Calculated properties

SbSe₂ [C2/m]
functional: r2SCAN+rVV10
magnetization M: 0.00 μB/atom